formula	method	remark	log10 of the desorption rate constant in s⁻¹ (200 °C)	log10 of the desorption rate constant in s⁻¹ (300 °C)	log10 of the desorption rate constant in s⁻¹ (400 °C)
C2H2 on β-Mo2N(001) with both Mo and N atoms in the terminating layer	detailed balance with unit sticking on rev-vdW-DF2	this method missed its lab check on binding energies	-12.7	-7.6	-4.1
AlCl3/Mo(321) adsorption system	detailed balance with unit sticking on optB88-vdW//rev-vdW-DF2	the same calculation in rev-vdW-DF2 missed its lab check on binding energies; some starts fell apart, so it may be short-lived	-19.1	-12.9	-8.6
NHNH/Ir(111) adsorption system	detailed balance with unit sticking on RPBE//rev-vdW-DF2	the same calculation in rev-vdW-DF2 missed its lab check on binding energies	4.4	6.6	8.2
C2H2 adsorbed on the Co/Si-terminated CoSi(100) surface	detailed balance with unit sticking on r2SCAN+rVV10//rev-vdW-DF2	the same calculation in rev-vdW-DF2 missed its lab check on binding energies; the slab's lower magnetic state isn't used	-6.2	-2.1	0.8
CH2CO/Rh(211) adsorption system	detailed balance with unit sticking on RPBE//rev-vdW-DF2	the same calculation in rev-vdW-DF2 missed its lab check on binding energies	9.0	10.6	11.7
SiH3Br/t-MoSi2(112) (Si-terminated)	detailed balance with unit sticking on r2SCAN+rVV10//rev-vdW-DF2	the same calculation in rev-vdW-DF2 missed its lab check on binding energies	11.5	12.0	12.4
cyclo[C(CH(CH3)2)CH2CH2C(CH3)CHCH]* on Ru(10-11)	detailed balance with unit sticking on r2SCAN+rVV10//rev-vdW-DF2	the same calculation in rev-vdW-DF2 missed its lab check on binding energies; some starts fell apart, so it may be short-lived	-18.1	-11.6	-7.0
CH3NCH2 adsorbed on the TiSi2 (131) facet terminated by silicon and titanium (C54 structure, a axis shortest, c axis longest)	detailed balance with unit sticking on RPBE//rev-vdW-DF2	the same calculation in rev-vdW-DF2 missed its lab check on binding energies	5.9	8.0	9.5
cyclo[C(CH2)CHCHCHCH] adsorbed on the Ni-terminated (100) surface of δ-Ni2Si (lattice axes b < a < c)	detailed balance with unit sticking on r2SCAN+rVV10//rev-vdW-DF2	the same calculation in rev-vdW-DF2 missed its lab check on binding energies	-14.0	-8.4	-4.5
AlCl adsorbed on Al-terminated RuAl(100)	detailed balance with unit sticking on r2SCAN+rVV10//rev-vdW-DF2	the same calculation in rev-vdW-DF2 missed its lab check on binding energies	-0.4	2.4	4.3
SiI4 adsorbed on the Ni/Si-terminated NiSi(111) surface	detailed balance with unit sticking on r2SCAN+rVV10//rev-vdW-DF2	the same calculation in rev-vdW-DF2 missed its lab check on binding energies; some starts fell apart, so it may be short-lived	8.7	10.0	11.0
adsorbed AlCl2I on Al-terminated Al3Ta(110)	detailed balance with unit sticking on optB88-vdW//rev-vdW-DF2	the same calculation in rev-vdW-DF2 missed its lab check on binding energies	-7.6	-3.3	-0.3
HCHO adsorbed on Ru/Si-terminated CsCl-type RuSi(110)	detailed balance with unit sticking on optB88-vdW//rev-vdW-DF2	the same calculation in rev-vdW-DF2 missed its lab check on binding energies	6.9	8.7	9.9
adsorbed MoOCl2 on Si-terminated Mo5Si3(110)	detailed balance with unit sticking on r2SCAN+rVV10//rev-vdW-DF2	the same calculation in rev-vdW-DF2 missed its lab check on binding energies	-23.5	-16.0	-10.8
CH3I adsorbed on the Al/Co-terminated CoAl(110) surface	detailed balance with unit sticking on RPBE//rev-vdW-DF2	the same calculation in rev-vdW-DF2 missed its lab check on binding energies	12.9	13.3	13.5